ωB97M-V//ωB97X-D3(BJ) run on gas-phase dissociative attachment (e + RuCl(NH2) → NH2⁻ + RuCl) (remark: not checked against measurements) finished: 0 K thermochemical threshold energy = 2.24 eV
r²SCAN-D4//ωB97X-D3(BJ) run on gas-phase ion-pair formation e⁻ + GeMe2(OMe)2 → GeMe2(OMe)⁺ + OCH3⁻ + e⁻ (remark: not checked against measurements) finished: 0 K thermochemical threshold energy = 8.77 eV
ωB97M-V//ωB97X-D3(BJ) run on S⁻ formation from gaseous WSCl4 by electron-induced ion-pair dissociation, leaving WCl4⁺ (remark: not checked against measurements; unsure, as CCSD(T) disagrees) finished: 0 K thermochemical threshold energy = 9.84 eV
ωB97M-V//ωB97X-D3(BJ) run on Br⁻ formation from gaseous ZrBr2 by electron-induced ion-pair dissociation, leaving ZrBr⁺ (remark: not checked against measurements) finished: 0 K thermochemical threshold energy = 7.87 eV
PBE0-D3(BJ)//ωB97X-D3(BJ) run on the gas-phase dissociative electron attachment e⁻ + InH(NMe2) → InH + NMe2⁻ (remark: not checked against measurements) finished: 0 K thermochemical threshold energy = 0.65 eV
B2GP-PLYP-D3(BJ)//ωB97X-D3(BJ) run on the gas-phase dissociative electron attachment e⁻ + NiF2 → NiF⁻ + F (remark: not checked against measurements; a ground state's spin is unsure) finished: 0 K thermochemical threshold energy = 3.73 eV
CCSD(T)//ωB97X-D3(BJ) run on the gas-phase ion-pair formation e⁻ + RuCl2Br2 → RuClBr2⁺ + Cl⁻ + e⁻ (remark: not checked against measurements; some of this molecule's thresholds have a large triples correction; a ground state's spin is unsure) finished: 0 K thermochemical threshold energy = 8.11 eV
PBE0-D3(BJ)//ωB97X-D3(BJ) run on the gas-phase dissociative ionization e⁻ + Cu(PH3) → Cu⁺ + PH3 + 2 e⁻ (remark: not checked against measurements) finished: 0 K thermochemical threshold energy = 8.48 eV
ωB97M-V//ωB97X-D3(BJ) run on gas-phase dissociative electron attachment e⁻ + RuCpEt → RuEt⁻ + Cp (remark: not checked against measurements; spin-contaminated) finished: 0 K thermochemical threshold energy = 3.54 eV
ωB97M-V//ωB97X-D3(BJ) run on gas-phase ion-pair formation e⁻ + W(CO)4(SMe2) → W(CO)4⁻ + Me2S⁺ + e⁻ (remark: not checked against measurements) finished: 0 K thermochemical threshold energy = 8.39 eV
ωB97M-V//ωB97X-D3(BJ) run on the gas-phase ion-pair formation e⁻ + Si(NMe2)3(OMe) → Si(NMe2)2(OMe)⁺ + NMe2⁻ + e⁻ (remark: not checked against measurements) finished: 0 K thermochemical threshold energy = 9.09 eV
CCSD(T)//ωB97X-D3(BJ) run on the gas-phase dissociative ionization e⁻ + SnF(OH) → Sn(OH)⁺ + F + 2 e⁻ (remark: not checked against measurements) finished: 0 K thermochemical threshold energy = 12.06 eV